Computed values

Crystal, Space group, System, Functional, Remark, Formation energy [eV]
r-BN, R3m, "neutral B vacancy, 50-atom cell, N-rich", MACE-MPA-0 (machine-learned potential), doubtful: it includes the strain energy of another functional's geometry, 4.11
rock-salt lead telluride, -, "neutral vacant tellurium site, 32-atom cell, Pb-rich growth conditions", PBEsol, -, 1.29
InGa3As2Sb2, P3m1, "neutral Sb-on-As antisite (next to 3 Ga and 1 In), under +1.6% of biaxial strain in the (0001) plane, 32-atom cell, from the pure elements", r²SCAN, doubtful: it includes the strain energy of another functional's geometry, 0.01
antifluorite potassium oxide, -, "neutral copper interstitial defect, 48-atom cell, K-rich growth conditions", SevenNet-l3i5 (machine-learned potential), -, 2.28
tetragonal tungsten disilicide, -, "neutral hydrogen interstitial defect, 27-atom cell, W-rich growth conditions", PET-OMAD-S (machine-learned potential), -, 1.17
hexagonal WS2 (tungsten disulfide), #194, "neutral vacant tungsten site, 24-atom cell, S-rich growth conditions", PET-OMAD-S+D3(BJ) (machine-learned potential), -, 3.15
monoclinic Ga2InAs3, #6, "neutral gallium antisite on the arsenic site (site 3 of 6), 24-atom supercell, referenced to the pure elements", SevenNet-0 (machine-learned potential), -, 1.08
tetragonal TiZr3O8, #121, "neutral titanium antisite on the zirconium site (4-fold site), 24-atom supercell, referenced to the pure elements", r²SCAN, doubtful: it includes the strain energy of another functional's geometry, 1.53
orthorhombic ThSb2 (thorium diantimonide), #67, "neutral vacant antimony site (5-fold site), 24-atom supercell at +1.5% equibiaxial strain parallel to (110), Sb-rich growth conditions", PBEsol, doubtful, 2.40
Sn4Ge2SeTe5, P3m1, "neutral Ge-on-Te antisite (site 1 of 5), 36-atom cell, from the pure elements", PBE, -, 1.53
trigonal ZnMgO2, #156, "neutral copper interstitial defect, 36-atom supercell, referenced to the pure elements", PBEsol, -, 3.95
tetragonal AlGa3P4, #115, "neutral phosphorus antisite on the gallium site (site 2 of 2), 32-atom supercell, referenced to the pure elements", r²SCAN, doubtful: it includes the strain energy of another functional's geometry, 3.06
rhombohedral InAlO3, #161, "neutral vacant oxygen site, 40-atom supercell, referenced to the pure elements", PBE, doubtful: it includes the strain energy of another functional's geometry, 4.47
Sn5Ge7, C2, "neutral Ge-on-Sn antisite (site 2 of 3), 24-atom cell, Sn-rich", LDA, doubtful: it includes the strain energy of another functional's geometry, -0.02
zinc-blende boron phosphide, -, "neutral phosphorus antisite on the boron site, 54-atom cell, P-rich growth conditions", PET-OMat-S (machine-learned potential), -, 1.59
NaCdP, P63mc, "neutral Cd vacancy, 24-atom cell, from the pure elements", MACE-MPA-0 (machine-learned potential), -, 1.75
W3Ge2Si4, Fmm2, "neutral Ge-on-Si antisite (next to 5 Si and 5 W), 27-atom cell, from the pure elements", PBEsol, doubtful: it includes the strain energy of another functional's geometry, 0.59
Cu2GaAlO4, P-3m1, "neutral Cu vacancy, 32-atom cell, from the pure elements", r²SCAN, doubtful: it includes the strain energy of another functional's geometry, 1.34
monoclinic ZnN4H8Br2, #12, "neutral nitrogen antisite on the bromine site, 30-atom supercell, referenced to the pure elements", rSCAN, doubtful: it includes the strain energy of another functional's geometry, 5.86
cubic Al3ScN4, #221, "neutral aluminum antisite on the scandium site, 32-atom supercell, referenced to the pure elements", PBE, doubtful: it includes the strain energy of another functional's geometry, -0.09
orthorhombic Zr3HfN4, #44, "neutral vacant hafnium site, 32-atom supercell, referenced to the pure elements", PBEsol, -, 4.67
trigonal Mo2SSe3, #156, "neutral native sulfur interstitial, 24-atom supercell, referenced to the pure elements", MS2, doubtful: it includes the strain energy of another functional's geometry, 2.51
Hf3TiSe8, -, "neutral Se-on-Hf antisite in a sheet, 36-atom cell, from the pure elements", PET-OMat-S (machine-learned potential), -, 4.87
trigonal Si2GeSn, #156, "neutral silicon antisite on the tin site, 36-atom supercell, referenced to the pure elements", PBEsol, -, -0.28